DFT results

r²SCAN+rVV10 predicts that ZnAu2Ba6 (space group Fmmm) has a reflectance trough wavelength of 460 nm and a minimum reflectance of the dip of 37 %.
r²SCAN predicts that LaScZn2 (space group P4/mmm) has a reflectance trough wavelength of 660 nm and a minimum reflectance of the dip of 54 %.
r²SCAN gives Al3CoSc3Si2 (space group P-62m) a reflectance trough wavelength of 560 nm and a minimum reflectance of the dip of 49 %.
r²SCAN predicts that Pd2YLiP2 (space group P-3m1) has a reflectance trough wavelength of 550 nm and a minimum reflectance of the dip of 25 %.
r²SCAN+rVV10 predicts that ScI2 (space group P63mc) has a reflectance trough wavelength of 660 nm and a minimum reflectance of the dip of 6 %.
r²SCAN gives Sc2Mg2Cu2AuZn (space group P-4m2) a reflectance trough wavelength of 440 nm and a minimum reflectance of the dip of 37 %.
r²SCAN predicts that NiB (space group I41/amd) has a reflectance trough wavelength of 720 nm and a minimum reflectance of the dip of 49 %.
r²SCAN predicts that Mg2PdAg5 (space group Pbam) has a reflectance trough wavelength of 430 nm and a minimum reflectance of the dip of 40 %.
r²SCAN gives AlZnMo4C2 (space group P-6m2) a reflectance trough wavelength of 500 nm and a minimum reflectance of the dip of 43 %.
r²SCAN gives ZnAuCaSi2 (space group I-4m2) a reflectance trough wavelength of 620 nm and a minimum reflectance of the dip of 43 %.
r²SCAN predicts that YAu8 (space group I4/mmm) has a reflectance trough wavelength of 420 nm and a minimum reflectance of the dip of 34 %.
r²SCAN predicts that LaScPt2Zn2 (space group P-3m1) has a reflectance trough wavelength of 490 nm and a minimum reflectance of the dip of 39 %.
r²SCAN predicts that Pt2O3 (space group Cmmm) has a reflectance trough wavelength of 460 nm and a minimum reflectance of the dip of 29 %.
r²SCAN gives Y5Ir2Sb (space group I4/mcm) a reflectance trough wavelength of 420 nm and a minimum reflectance of the dip of 42 %.
r²SCAN gives Ga2Ru3Zr2 (space group C2/m) a reflectance trough wavelength of 510 nm and a minimum reflectance of the dip of 49 %.
r²SCAN predicts that BaCu2Sn2 (space group I4/mmm) has a reflectance trough wavelength of 400 nm and a minimum reflectance of the dip of 40 %.
r²SCAN predicts that AgRu4Zr5 (space group P4/mmm) has a reflectance trough wavelength of 460 nm and a minimum reflectance of the dip of 45 %.
r²SCAN gives Ag2Pd3Y (space group Cmmm) a reflectance trough wavelength of 510 nm and a minimum reflectance of the dip of 45 %.
r²SCAN gives ordered Mg0.8Zn0.2Pd (space group P4/mmm) a reflectance trough wavelength of 400 nm and a minimum reflectance of the dip of 44 %.
r²SCAN predicts that NbTaLa2N5 (space group Cmc21) has a reflectance trough wavelength of 730 nm and a minimum reflectance of the dip of 19 %.
r²SCAN+U predicts that Ni(O2)F (space group C2221) has a reflectance trough wavelength of 550 nm and a minimum reflectance of the dip of 10 %.
r²SCAN predicts that ErMn2Si2 (space group I4/mmm) has a reflectance trough wavelength of 510 nm and a minimum reflectance of the dip of 44 %.
r²SCAN predicts that Pd20La3Si6 (space group Fm-3m) has a reflectance trough wavelength of 460 nm and a minimum reflectance of the dip of 41 %.
r²SCAN gives cubic perovskite RuBaO3 a reflectance trough wavelength of 710 nm and a minimum reflectance of the dip of 5 %.
r²SCAN predicts that Ti3Pt2Ga3 (space group P-62m) has a reflectance trough wavelength of 390 nm and a minimum reflectance of the dip of 45 %.
r²SCAN gives AuMg4 (space group I4/m) a reflectance trough wavelength of 650 nm and a minimum reflectance of the dip of 81 %.
r²SCAN predicts that Zn4Pd4Ba3 (space group I-43m) has a reflectance trough wavelength of 480 nm and a minimum reflectance of the dip of 43 %.
r²SCAN predicts that Zn2Pt5Pd (space group Pbam) has a reflectance trough wavelength of 650 nm and a minimum reflectance of the dip of 64 %.
r²SCAN predicts that InNi2Mg (space group P4/mmm) has a reflectance trough wavelength of 480 nm and a minimum reflectance of the dip of 35 %.
r²SCAN gives ZnCaSi (space group P63/mmc) a reflectance trough wavelength of 410 nm and a minimum reflectance of the dip of 32 %.
r²SCAN predicts that AuPd2Hf2 (space group Cmcm) has a reflectance trough wavelength of 450 nm and a minimum reflectance of the dip of 36 %.
r²SCAN predicts that GaPd4Sc2Ca (space group R-3m) has a reflectance trough wavelength of 400 nm and a minimum reflectance of the dip of 35 %.